Simulation summary

Q: What does r2SCAN+rVV10 give for tetragonal BrCs2I5Sn (space group I4mm)?
A: The volume is 42.3 Å³ per atom.

Q: What does r2SCAN give for tetragonal As5Co5Nb4 (space group I-4)?
A: The mean Bader basin volume (Nb) is 13.7 Å³, the mean Bader basin volume (Co) is 13.0 Å³ and the mean Bader basin volume (As) is 20.4 Å³.

Task: estimate the r2SCAN+rVV10 result for triclinic C13H14BrN3O2 (space group P-1).
Answer: formation energy -0.18 eV per atom

Task: estimate the r2SCAN+U result for Ca2FeTaO6 (space group P21/c).
Answer: field gradient Vzz (Ca) -2.20 ×10²¹ V/m², field gradient's asymmetry (Ca) 0.16, quadrupole coupling size (Ca) 2.17 MHz, highest NQR line (Ca) 0.463 MHz, field gradient Vzz (Fe) -0.75 ×10²¹ V/m² and field gradient's asymmetry (Fe) 0.39

Q: What does r2SCAN+rVV10 shifted to the HSE06 gap give for monoclinic C11H10N2O3 (space group P21/m)?
A: The refractive index at long wavelengths is 1.88, the electronic permittivity is 3.53, the refractive index at 589 nm is 2.00, the birefringence at long wavelengths is 0.771, the birefringence at 589 nm is 1.002 and the onset of direct absorption at 1 per μm is 3.35 eV.

Task: estimate the r2SCAN result for orthorhombic Al4CuPdSc2 (space group Amm2).
Answer: width of hyperbolic range 0.00 eV and mean interband ε2 from 800 to 2500 nm 34

Task: estimate the r2SCAN+rVV10 result for C24H28N4O14 (space group P1).
Answer: mean electron effective mass 6.90 electron masses

Q: What does r2SCAN give for monoclinic Ge2S3SbY6 (space group C2/m)?
A: The quadrupole coupling size (Sb) is 32.8 MHz and the highest NQR line (Sb) is 9.25 MHz.

Q: What does HSE06 give for monoclinic BCsK2P2 (space group C2/c)?
A: The calculated band gap is 2.39 eV.

Q: What does r2SCAN+rVV10 give for NbTe3 (space group P21/m)?
A: The plasma frequency is 1.52 eV, the rms Fermi velocity is 3.32 ×10⁵ m/s, the resistivity times mean free path is 73.7 ×10⁻¹⁶ Ω m², the lowest plasma frequency is 0.62 eV, the highest plasma frequency is 2.36 eV and the resistivity times mean free path along best axis is 31.5 ×10⁻¹⁶ Ω m².

Task: estimate the r2SCAN result for BiTaO4 (space group P-1).
Answer: distance to the next valence band 0.23 eV

Task: estimate the r2SCAN+rVV10 result for La2Al2Se (space group R-3m).
Answer: quadrupole coupling size (Al) 0.832 MHz, highest NQR line (Al) 0.250 MHz, field gradient Vzz (Se) -1.48 ×10²¹ V/m² and field gradient's asymmetry (Se) 0.00

Q: What does r2SCAN give for trigonal F9HgK3Li2 (space group P-3m1)?
A: The largest spin moment within a sphere is 0.54 μB.

Q: What does HSE06 give for trigonal Br4Cl3SeTi3 (space group P3)?
A: The calculated band gap is 2.24 eV.

Task: estimate the r2SCAN result for orthorhombic Au2Cu8Pt (space group Immm).
Answer: unscreened plasma energy of free electrons 6.37 eV, least unscreened plasma energy over polarisations 6.09 eV, plasmonic quality −ε1/ε2 at 633 nm 0.74, sunlight absorbed by an opaque piece 28 %, daylight through a 10 nm film 31 % and width of hyperbolic range 0.00 eV

Task: estimate the r2SCAN+rVV10 result for trigonal Al2Mg2Po5 (space group P-3m1).
Answer: quadrupole coupling size (Al) 6.44 MHz and highest NQR line (Al) 1.93 MHz